Computed values

Compound & Space group & Case & Method & Calculated largest energy gap near the Fermi level [eV] & Calculated E_gap (HOMO-LUMO) [eV] \\
\hline
ZrHf3O8 & Pm, No. 6 & phosphorus replacing oxygen (site 2 of 8), substituted fraction x = 1/16 & r2SCAN & 1.052 & 0.894 \\